First-principles data

| crystal | space group | system | functional | remark | result |
|---|---|---|---|---|---|
| rhombohedral Al5GaN5P | R3, No. 146 | oxygen substitutional on nitrogen (ON) (site 2 of 3), 1 out of 10 | GW (G0W0 from HSE06) | doubtful | computed largest energy gap near the Fermi level 1.742 eV |
| trigonal manganese hafnium antimonide MnHfSb2 | P-3m1, No. 164 | - | DFT (PBEsol) | - | computed electronic band gap 0.0 eV |
| Ga5AlP2As4 | Cm | - | AM05 | - | electron effective mass 0.08 mₑ |
| cubic barium uranium nickel oxide Ba2UNiO6 | Fm-3m, No. 225 | - | hybrid DFT (HSE06) | - | heat of formation -2.9 eV per atom |
| tetragonal hafnium cobalt germanide HfCoGe2 | P4/nmm, No. 129 | scandium substitutional on hafnium (ScHf), 1 out of 8 | DFT (r2SCAN) | - | energy of substitution -0.3 eV |
| (010) orthorhombic scandium hafnium nitride Sc4HfN5 surface | Immm, No. 71 | 8.9 Å thick layer | hybrid DFT (HSE06) | doubtful: it includes the strain energy of another functional's geometry | E_surf 1.4 J m-2 |
| tin molybdenum selenide SnMoSe4 | - | two-dimensional (2D) nanosheet | optB86b-vdW | - | E_vac − EF 5.5 eV |
| TiAu2 | I4/mmm | W substituting for Au, 1 in 18 | DFT (PBEsol) | - | energy of substitution 1.6 eV |
| NbRhNi | Amm2 | (100) surface, 9.6 Å film | DFT (PBEsol) | - | E_surf 2.6 J m-2 |
| orthorhombic Si4C3Ge | Pmn21, No. 31 | arsenic substitutional on carbon (AsC) (site 1 of 3), 1 out of 12 | DFT (r2SCAN) | - | lattice parameter along the a axis 3.309 Å; cell parameter along the b axis 5.795 Å; length of lattice vector c 10.98 Å; average distance from the dopant site to its 4 nearest neighbors 2.267 Å; relative variation of the volume per atom 5.100 % |
| TiVNi2Si4 | I4/mmm | - | N12 | - | near-Fermi-level density of states (DOS, window half-width ≈ 0.4 eV) 0.630 states/eV per atom |
| tetragonal intermetallic Y2Hf3TiRh6 | I4mm, No. 107 | - | DFT (PBEsol) | - | near-Fermi-level density of states (DOS, window half-width ≈ 0.4 eV) 0.785 states/eV per atom; mixing energy relative to YHf2Rh3 and YTi2Rh3 in the P4/mmm structure 9.531 meV atom⁻¹ |
| Ti8Ta | I4/mmm | - | DFT (PBEsol) | - | B0 124 GPa |
| (100) orthorhombic potassium phosphide KP surface | P212121, No. 19 | 15.0 Å thick layer | DFT (PBEsol) | - | E_surf 0.4 J m-2 |
| Rh3Ag4 | I4/mmm | - | DFT (PBEsol) | - | total magnetic moment per atom 0.1 μB per atom |
| hexagonal Nb4C2SiGe | P-6m2, No. 187 | - | PET-OMAD-S (machine-learned potential) | - | heat of formation -0.6 eV per atom |
| (110) tetragonal intermetallic Sc3Ru2Al surface | P4/mmm, No. 123 | 6.9 Å thick layer | hybrid DFT (HSE06) | - | computed electronic band gap 0.0 eV |
| rhombohedral zirconium titanium chromium nitride Zr2Ti2Cr3N7 | R3m, No. 160 | sulfur substitutional on nitrogen (SN) (site 4 of 7), 14.3% S substitution | DFT (PBEsol) | - | near-Fermi-level density of states (DOS, window half-width ≈ 0.4 eV) 0.441 states/eV per atom; spin polarization ratio near the Fermi energy 6.82 %; total spin magnetic moment of the cell 5.985 μ_B; largest on-site spin moment 2.334 μ_B |
| monoclinic MoBrCl3 | C2/m, No. 12 | - | r2SCAN+rVV10 | - | mean atomic volume 24 Å3/atom |
| tetragonal cesium scandium chloride Cs2ScCl5 | P4/mmm, No. 123 | hafnium substitutional on scandium (HfSc), 1 out of 4 | DFT (PBEsol) | - | energy of substitution 2.1 eV |
| intermetallic CuAu5Sn4 | - | (110)-oriented slab, approximately 12 Å thick, with Si on the outermost Sn sites | vdW-DF2 | - | E_vac − EF 4.8 eV |
| tetragonal intermetallic TiMoAl4 | I-4m2, No. 119 | vanadium substitutional on molybdenum, 1 out of 4 | MACE-MPA-0 (machine-learned potential) | - | energy of substitution 0.0 eV |
| La2CuAl6Si4 | R-3m | Sr substituting for La, 1 in 8 | SG4 | doubtful: it includes the strain energy of another functional's geometry | energy of substitution 0.8 eV |
| orthorhombic magnesium nickel oxide MgNi2O5 | C2221, No. 20 | - | hybrid DFT (HSE06) | doubtful | computed largest energy gap near the Fermi level 1.086 eV |